First-principles data

formula & symmetry & method & result \\
\hline
MoVGe3As & Cm & MACE-MPA-0 (machine-learned potential) & VRH shear modulus G 86.57 GPa; E_Hill 212.0 GPa; Poisson's ratio (Voigt–Reuss–Hill average) 0.224; polycrystalline longitudinal sound velocity 5.536 km s⁻¹; isotropic aggregate VS 3.300 km s⁻¹; θD^el 438.0 K \\
Ca3Au2Cd2Sb4 & P-3m1 & MACE-MPA-0 (machine-learned potential) & VRH shear modulus G 19.28 GPa; E_Hill 50.50 GPa; elastic stiffness coefficient c11 88.81 GPa; elastic stiffness coefficient c12 44.95 GPa; elastic stiffness coefficient c13 23.13 GPa; elastic stiffness coefficient c33 56.78 GPa \\
Ba3GeTe4 & P4/mmm & MACE-MPA-0 (machine-learned potential) & VRH shear modulus G 17.48 GPa; E_Hill 44.36 GPa; elastic stiffness coefficient c11 56.82 GPa; elastic stiffness coefficient c12 32.82 GPa; elastic stiffness coefficient c13 6.89 GPa; elastic stiffness coefficient c33 80.99 GPa \\
AuPdYb2Sb2 & P-4m2 & SevenNet-l3i5 (machine-learned potential) & VRH shear modulus G 21.30 GPa; E_Hill 58.04 GPa; elastic stiffness coefficient c11 103.8 GPa; elastic stiffness coefficient c12 52.18 GPa; elastic stiffness coefficient c13 55.64 GPa; elastic stiffness coefficient c33 98.44 GPa \\
Hg4ZnSeTe4 & Imm2 & Stillinger-Weber (force field) & VRH shear modulus G 15.95 GPa; E_Hill 42.89 GPa; Poisson's ratio (Voigt–Reuss–Hill average) 0.344; polycrystalline longitudinal sound velocity 2.955 km s⁻¹; isotropic aggregate VS 1.439 km s⁻¹; θD^el 152.6 K \\
NiPt4CrP & P4/mmm & PET-OMat-S (machine-learned potential) & VRH shear modulus G 68.88 GPa; E_Hill 184.2 GPa; elastic stiffness coefficient c11 269.5 GPa; elastic stiffness coefficient c12 173.2 GPa; elastic stiffness coefficient c13 134.8 GPa; elastic stiffness coefficient c33 272.7 GPa \\
Pd2Mg4YSr & Amm2 & MACE-MPA-0 (machine-learned potential) & VRH shear modulus G 23.05 GPa; E_Hill 59.85 GPa; Poisson's ratio (Voigt–Reuss–Hill average) 0.298; polycrystalline longitudinal sound velocity 4.332 km s⁻¹; isotropic aggregate VS 2.323 km s⁻¹; θD^el 269.1 K \\
PdPt4Fe5 & Pmmm & MACE-MPA-0 (machine-learned potential) & VRH shear modulus G 84.64 GPa; E_Hill 222.3 GPa; Poisson's ratio (Voigt–Reuss–Hill average) 0.313; polycrystalline longitudinal sound velocity 4.757 km s⁻¹; isotropic aggregate VS 2.481 km s⁻¹; θD^el 342.2 K \\
Pd4W & I4/m & SevenNet-l3i5 (machine-learned potential) & VRH shear modulus G 54.92 GPa; E_Hill 151.0 GPa; elastic stiffness coefficient c11 273.5 GPa; elastic stiffness coefficient c12 160.6 GPa; elastic stiffness coefficient c13 176.0 GPa; elastic stiffness coefficient c33 235.2 GPa \\
Zn5STe4 & I-4 & SevenNet-0 (machine-learned potential) & VRH shear modulus G 14.67 GPa; E_Hill 39.79 GPa; elastic stiffness coefficient c11 62.28 GPa; elastic stiffness coefficient c12 34.85 GPa; elastic stiffness coefficient c13 40.14 GPa; elastic stiffness coefficient c33 58.37 GPa \\
AgCo3Ir & R3m & SevenNet-l3i5 (machine-learned potential) & VRH shear modulus G 72.64 GPa; E_Hill 193.1 GPa; elastic stiffness coefficient c11 331.7 GPa; elastic stiffness coefficient c12 158.1 GPa; elastic stiffness coefficient c13 94.31 GPa; elastic stiffness coefficient c33 339.6 GPa \\
AlCaCl6 & Fm-3m & PET-MAD-S 1.6 (machine-learned potential) & VRH shear modulus G 16.34 GPa; E_Hill 41.42 GPa; elastic stiffness coefficient c11 78.92 GPa; elastic stiffness coefficient c12 5.07 GPa; elastic stiffness coefficient c44 8.79 GPa; Poisson's ratio (Voigt–Reuss–Hill average) 0.268 \\